Simulation summary

At the DD-PBE0 on HSE06 geometries level, a defect pair of an aluminum-for-gallium substitution and a calcium-for-gallium substitution in monoclinic Ga2O3 (charge +1, spin 1, on the Ga site with 6 O at a mean 2.00 Å and the Ga site with 6 O at a mean 2.00 Å, about C1 symmetry, nucleus: O with 2 Ga at 1.87 to 1.88 Å and 1 Al at 1.90 Å, 5.41 Å from the atom with the most spin) shows a ¹⁷O isotropic hyperfine coupling constant of -8.45 MHz, an anisotropic ¹⁷O hyperfine coupling constant b (A∥ = a + 2b) of -6.69 MHz, a ¹⁷O quadrupole coupling constant of 5.82 MHz and a local spin population from Voronoi analysis of 0.075 electrons.

According to HSE06, a defect pair of a hafnium-for-aluminum substitution and a magnesium-for-aluminum substitution in theta-Al2O3 (charge -1, spin 1/2, on the Al site with 6 O at a mean 1.93 Å and the Al site with 6 O at a mean 1.93 Å, about C1 symmetry, nucleus: O with 2 Al at 1.75 to 1.82 Å and 1 Hf at 2.05 Å, 2.05 Å from the atom with the most spin) has a ¹⁷O isotropic hyperfine coupling constant of -31.3 MHz, an anisotropic ¹⁷O hyperfine coupling constant b (A∥ = a + 2b) of -8.42 MHz, a ¹⁷O quadrupole coupling constant of -1.26 MHz, an asymmetry parameter η of 0.32, a local spin population from Voronoi analysis of 0.079 electrons and an integrated s spin density inside the atomic PAW sphere of 0.003 electrons.

At the DD-PBE0 on HSE06 geometries level, Ag on Zn's site next to interstitial H in wurtzite ZnO in P63mc (charge +1, spin 1/2, about Cs symmetry, nucleus: O with 3 Zn at 2.01 Å and 1 Ag at 2.17 Å, 2.17 Å from the atom with the most spin) (remark: sensitive to the k-mesh) shows a ¹⁷O isotropic hyperfine coupling constant of -54.1 MHz, an anisotropic ¹⁷O hyperfine coupling constant b (A∥ = a + 2b) of -39.3 MHz, a ¹⁷O quadrupole coupling constant of -4.72 MHz and a local spin population from Voronoi analysis of 0.237 electrons.

According to PBEsol on HSE06 geometries, a defect pair of a tungsten-for-hafnium substitution and the hafnium vacancy in m-HfO2 (charge -3, spin 1/2, about C1 symmetry, nucleus: O with 1 W at 1.85 Å and 1 Hf at 2.01 Å, 1.85 Å from the atom with the most spin) has a ¹⁷O isotropic hyperfine coupling constant of 3.73 MHz, an anisotropic ¹⁷O hyperfine coupling constant b (A∥ = a + 2b) of -11.3 MHz and a local spin population from Voronoi analysis of 0.087 electrons.

According to r2SCAN on HSE06 geometries, a defect pair of a nitrogen-for-oxygen substitution and a nitrogen-for-oxygen substitution in rock-salt MgO (charge -1, spin 1/2, about D2h symmetry, nucleus: O with 6 Mg at 2.10 to 2.13 Å, 3.01 Å from the atom with the most spin, mean of 2 alike) (remark: in a test radical the isotropic part was over 25% off the all-electron value) has a ¹⁷O isotropic hyperfine coupling constant of -8.29 MHz and an anisotropic ¹⁷O hyperfine coupling constant b (A∥ = a + 2b) of -3.79 MHz.

At the PBEsol on HSE06 geometries level, a platinum-for-hafnium substitution in ZrHfO4 in Pc (polar orthorhombic phase, Hf and Zr in alternate (001) planes, charge -1, spin 1/2, about C1 symmetry, nucleus: O with 2 Zr at 2.06 to 2.16 Å and 1 Hf at 2.10 Å, 2.63 Å from the atom with the most spin) shows a ¹⁷O isotropic hyperfine coupling constant of -24.7 MHz, an anisotropic ¹⁷O hyperfine coupling constant b (A∥ = a + 2b) of -7.79 MHz, a ¹⁷O quadrupole coupling constant of -1.49 MHz and a local spin population from Voronoi analysis of 0.056 electrons.

At the PBEsol on HSE06 geometries level, N on O's site next to N on O's site in rutile SnO2 in P42/mnm (charge +1, spin 1/2, about C1 symmetry, nucleus: O with 3 Sn at 2.04 to 2.10 Å, 2.68 Å from the atom with the most spin) (remark: this charge is never the stable one) shows a ¹⁷O isotropic hyperfine coupling constant of 2.76 MHz, an anisotropic ¹⁷O hyperfine coupling constant b (A∥ = a + 2b) of -8.60 MHz, a ¹⁷O quadrupole coupling constant of 6.23 MHz and a local spin population from Voronoi analysis of 0.050 electrons.

At the DD-PBE0 on HSE06 geometries level, Ca on Y's site next to Hf on Y's site in cubic Y2O3 in Ia-3 (charge -1, spin 1/2, on the Y site with 6 O at a mean 2.28 Å and the Y site with 6 O at a mean 2.28 Å, about C1 symmetry, nucleus: O with 4 Y at 2.21 to 2.28 Å, 4.16 Å from the atom with the most spin) shows a ¹⁷O isotropic hyperfine coupling constant of -14.7 MHz, an anisotropic ¹⁷O hyperfine coupling constant b (A∥ = a + 2b) of -3.33 MHz, a ¹⁷O quadrupole coupling constant of -0.86 MHz and a local spin population from Voronoi analysis of 0.064 electrons.

At the r2SCAN on HSE06 geometries level, a defect pair of a lanthanum-for-zirconium substitution and a silicon-for-zirconium substitution in baddeleyite (ZrO2) (charge 0, spin 1/2, about C1 symmetry, nucleus: O with 1 Si at 1.69 Å, 1 Zr at 2.20 Å and 1 La at 2.55 Å, 2.13 Å from the atom with the most spin) (remark: a lower, rearranged state exists; in a test radical the isotropic part was over 25% off the all-electron value) shows a ¹⁷O isotropic hyperfine coupling constant of -87.0 MHz and an anisotropic ¹⁷O hyperfine coupling constant b (A∥ = a + 2b) of -43.9 MHz.

At the HSE06 level, Ga on Si's site next to Sn on Si's site in alpha-quartz SiO2 in P3221 (charge 0, spin 1/2, about C1 symmetry, nucleus: O with 1 Ga at 1.98 Å and 1 Sn at 2.00 Å, with the most spin) shows a ¹⁷O isotropic hyperfine coupling constant of -42.2 MHz, an anisotropic ¹⁷O hyperfine coupling constant b (A∥ = a + 2b) of -131 MHz, a ¹⁷O quadrupole coupling constant of -13.5 MHz, an asymmetry parameter η of 0.60, a local spin population from Voronoi analysis of 0.903 electrons and an integrated s spin density inside the atomic PAW sphere of 0.012 electrons.

At the DD-PBE0 on HSE06 geometries level, a technetium-for-germanium substitution in rutile GeO2 (charge -1, spin 1, about D2h symmetry, nucleus: O with 2 Ge at 1.83 to 1.85 Å and 1 Tc at 2.01 Å, 2.01 Å from the atom with the most spin, mean of 4 alike) shows a ¹⁷O isotropic hyperfine coupling constant of -0.37 MHz, an anisotropic ¹⁷O hyperfine coupling constant b (A∥ = a + 2b) of -4.07 MHz, a ¹⁷O quadrupole coupling constant of 6.55 MHz and a local spin population from Voronoi analysis of 0.052 electrons.

At the r2SCAN on HSE06 geometries level, N on O's site next to N on O's site in hexagonal La2O3 in P-3m1 (charge +2, spin 1, on the O site with 6 La at a mean 2.73 Å and the O site with 4 La at a mean 2.39 Å, about Cs symmetry, nucleus: O with 4 La at 2.36 to 2.42 Å, 3.15 Å from the atom with the most spin, mean of 2 alike) (remark: in a test radical the isotropic part was over 25% off the all-electron value) shows a ¹⁷O isotropic hyperfine coupling constant of -1.73 MHz and an anisotropic ¹⁷O hyperfine coupling constant b (A∥ = a + 2b) of -0.83 MHz.

According to DD-PBE0 on HSE06 geometries, a lanthanum-for-hafnium substitution in HfSiO4 in I41/amd (charge 0, spin 1/2, about C1 symmetry, nucleus: O with 1 Si at 1.66 Å and 2 Hf at 2.18 to 2.29 Å, 2.25 Å from the atom with the most spin) (remark: the defect's images may have set the spin's place) has a ¹⁷O isotropic hyperfine coupling constant of -54.6 MHz, an anisotropic ¹⁷O hyperfine coupling constant b (A∥ = a + 2b) of -55.7 MHz, a ¹⁷O quadrupole coupling constant of 4.07 MHz and a local spin population from Voronoi analysis of 0.331 electrons.